r2SCAN molecular dynamics gives one impact of a neutral 5 eV Cl atom on non-crystalline SiO2 having 1.4 free OH groups per nm² of surface (incident along the normal, aimed at a point 0.1 Å from the highest Si atom, on a line that passes 1.28 Å from O at the top and 1.96 Å from H 0.1 Å above the top, slab at 0 K, at the moment of the greatest force on the projectile) (remark: one trajectory, not a mean; a learned potential made the glass) a force on the bombarding species of 8.2 eV/Å, a distance between the projectile and the nearest Si atom of 1.91 Å and a depth of the impinging particle referenced to the topmost atom of the host (positive downwards) of -0.90 Å.

r2SCAN molecular dynamics gives one impact of a neutral 15 eV Ar atom on rearranged form of amorphous Al2O3 with F (incident along the normal, aimed at a point 0.1 Å from the highest atom, which is F, on a line that passes 0.07 Å from F 1.3 Å above the top and 0.98 Å from Al at the top, slab at 0 K, at the moment of the greatest force on the projectile) (remark: one trajectory, not a mean; a learned potential made the glass) a force on the bombarding species of 19.9 eV/Å, a distance between the projectile and the nearest F atom of 1.68 Å and a depth of the impinging particle referenced to the topmost atom of the host (positive downwards) of -2.76 Å.

r2SCAN molecular dynamics gives one impact of a neutral 25 eV H atom on 1L-WS2 (incident along the normal, aimed at a point 0.1 Å from the highest W atom, on a line that passes 1.77 Å from S at the top and 1.80 Å from S at the top, slab at 0 K, at the moment of the greatest force on the projectile) (remark: one trajectory, not a mean) a force on the bombarding species of 114.4 eV/Å, a distance between the projectile and the nearest W atom of 0.83 Å, a depth of the impinging particle referenced to the topmost atom of the host (positive downwards) of 0.75 Å and a projectile's kinetic energy of 0.72 eV.

r2SCAN molecular dynamics predicts that one impact of a neutral 50 eV Ar atom on Mo(110), with half a layer of O in threefold hollows (2×1) (incident along the normal, on a line that passes 0.97 Å from Mo 0.1 Å below the top and 1.70 Å from Mo at the top, slab at 0 K, at the moment of the greatest force on the projectile) (remark: one trajectory, not a mean) has a force on the bombarding species of 70.0 eV/Å, a distance between the projectile and the nearest Mo atom of 1.49 Å, a depth of the impinging particle referenced to the topmost atom of the host (positive downwards) of -0.89 Å and a projectile's kinetic energy of 22.59 eV.

r2SCAN molecular dynamics gives one impact of a neutral 25 eV H atom on bare W(110) (incident along the normal, on a line that passes 0.87 Å from W at the top and 0.84 Å from W 2.1 Å below the top, slab at 0 K, at the moment of the greatest force on the projectile) (remark: one trajectory, not a mean; leaves out the loss to the electrons, which may be larger) a force on the bombarding species of 96.2 eV/Å, a distance between the projectile and the nearest W atom of 0.86 Å, a depth of the impinging particle referenced to the topmost atom of the host (positive downwards) of 1.94 Å and a projectile's kinetic energy of 3.18 eV.